DFT results

[r²SCAN+rVV10//rev-vdW-DF2] MoO2Br2* dissociation to MoO2Br* and Br* on Mo/Si-terminated t-MoSi2(110) (remark: this method puts whole depositions too far uphill): reaction energy at infinite separation of the adsorbed species = 0.15 eV
[optB88-vdW//rev-vdW-DF2] CCCH(O)O* → CCCHO* + O* on Ir(100) (remark: not checked against measurements): reaction energy at infinite separation of the adsorbed species = -0.78 eV
[optB88-vdW//rev-vdW-DF2] reaction Rh(CH2CHCHCH2)(Cp)* + O* → Rh(Cp)* + CH2CHCH(CH2)O* on Rh(100) (remark: this method puts whole depositions too far uphill; an adsorbate's ring lies on the surface, and has nearly left its metal): reaction energy at infinite separation of the adsorbed species = 0.13 eV
[r²SCAN+rVV10//rev-vdW-DF2] reaction Zr(cyclo[C(CH3)CHCCHCH])(CH3O)(MeCp)(CH3)* → Zr(CH3O)(MeCp)(CH3)* + cyclo[C(CH3)CHCCHCH]* on Al-terminated D023-ZrAl3(110) (remark: this method puts whole depositions too far uphill): reaction energy at infinite separation of the adsorbed species = -0.04 eV
[rev-vdW-DF2//r²SCAN+rVV10] Si0.5Ge0.5(100)(2×1) with two Cl per dimer (one on each atom), etch step (*Si)SiCl3 + *Ge-Cl → *Si-*Ge + SiCl4(g), where the two that stay were already bonded before the step (SiCl4 leaving, with a neighbour's Cl; once the site has reacted with 2 Cl2), 1.22 nm² cell, at the silicon atom that initially has bonds of 2.05, 2.05 and 2.06 Å to chlorine and 2.46 Å to silicon and loses the 2.46 Å bond (remark: not checked against measurements; includes the strain of a crowded layer; may include the relief of strain in an etched pit; one random arrangement of the alloy): ΔE to the adsorbed products, before desorption = -0.63 eV
[rev-vdW-DF2] splitting of surface-bound HCOOH into surface-bound COOH and H on the ruthenium (0001) surface already carrying 1.9 cyclopentadienyl ligands per square nanometer, slab area 1.59 × 10⁻¹⁴ cm² per cell (remark: not checked against measurements): reaction energy at infinite separation of the adsorbed species = -0.89 eV
[r²SCAN+rVV10//rev-vdW-DF2] the reaction Ta((CH3)3CN)(N(CH3)2)2N* + H* → Ta((CH3)3CN)(N(CH3)2)N* + HN(CH3)2* on N-terminated ε-TaN(10-11) (remark: this method puts whole depositions too far uphill): reaction energy at infinite separation of the adsorbed species = -0.09 eV
[RPBE//rev-vdW-DF2] Al(N(CH3)2)2* + RuCl4* → Al(N(CH3)2)2Cl* + RuCl3* on the Al/Ru-terminated RuAl(110) surface (remark: this method puts whole depositions too far uphill): reaction energy at infinite separation of the adsorbed species = -0.12 eV
[r²SCAN+rVV10//rev-vdW-DF2] dissociation of adsorbed Al(dmap)(CH3)2 into adsorbed Al(CH3)2 and adsorbed dmap on Al-terminated NiAl(100), dmap: 1-dimethylamino-2-propoxide (remark: this method puts whole depositions too far uphill): reaction energy at infinite separation of the adsorbed species = -0.10 eV
[r²SCAN+rVV10//rev-vdW-DF2] the reaction CH3OH* → CH3O* + H* on Mo(321) precovered with 2.4 (Cp) per nm², 1.67 nm² cell (remark: not checked against measurements; the layer has a lower arrangement that the search missed): reaction energy at infinite separation of the adsorbed species = -1.84 eV
[rev-vdW-DF2//r²SCAN+rVV10] α-cristobalite SiO2(101) with a single-silanol density of 4.9 nm⁻², reaction O-H* + In(NMe2)3 → O-In(NMe2)2* + HNMe2 (first ligand exchange), simulation box cross-sectional area: 1.63 nm2 (remark: not checked against measurements; other bonds change too): energy of reaction ΔEr (reactants and products both separated) = -2.26 eV, reaction energy ΔEr before product desorption, referenced to the separated reactants = -3.18 eV, energy of desorption of the volatile reaction product = 0.92 eV
[rev-vdW-DF2 on r²SCAN+rVV10 geometries] amorphous phase of As2Se3, reaction As-Se + HCl → As-Cl + H-Se of one molecule with one As-Se bond, at a typical As–Se–As linkage of 100°, breaking bond 2.42 Å, target As bonded to 3 Se, leaving Se to 2 As (remark: the same calculation in r2SCAN+rVV10 missed its lab check on reaction energies; a learned potential made the glass): reaction energy relative to the gas-phase molecule and the pristine glass (negative = exothermic) = 0.28 eV
[r²SCAN+rVV10] amorphous phase of SrTiO3, reaction Sr-O + H2 → Sr-H + H-O of one molecule with one Sr-O bond, at a representative 2.36 Å Sr–O bond, with the attacked Sr coordinated by 8 O, and the leaving O by 1 Ti and 3 Sr at 102°, 110° and 118° to that bond (remark: this method missed its lab check on reaction energies; a learned potential made the glass; other bonds change too; the search is unsure in glasses with a metal; reducing the cations instead may be far more favourable; the attacked bond doesn't fully break): reaction energy relative to the gas-phase molecule and the pristine glass (negative = exothermic) = 1.46 eV
[RPBE//rev-vdW-DF2] the reaction SiBrCl2* → SiBrCl* + Cl* on Si-terminated HfSi(210) (axes b < c < a) (remark: not checked against measurements): reaction energy at infinite separation of the adsorbed species = -0.29 eV
[rev-vdW-DF2//r²SCAN+rVV10] β-Si3N4(0001) surface with 6.0 F atoms and 6.0 NH groups per nm², etch step (*N)2SiF2 + HCl(g) → (*N)SiClF2 + *NH (HCl breaking the Si-N back bond; once the site has reacted with 1 HF; the site also has a dative bond to *NH2), simulation box with 1.50 nm² in-plane area (remark: not checked against measurements; other bonds change too): relative energy of the product (separated reactants = 0) = -0.92 eV, ΔE_rxn (separated reactants → product, best site found) = -0.97 eV
[r²SCAN+rVV10] H-terminated Si(110) (one H per surface Si atom), etch step (*Si)(*SiH)2SiBr + Br2(g) → (*Si)(*SiH)SiBr2 + *SiHBr (Br2 breaking the Si-Si chain bond), simulation box with 1.25 nm² in-plane area (remark: not checked against measurements; a ligand bridges two atoms, which the equation doesn't show; other bonds change too): relative energy of the product (separated reactants = 0) = 0.35 eV